[PET-OMAD-S (machine-learned potential)] ScTlSe2 (R-3m): heat of formation = -1.25 eV/atom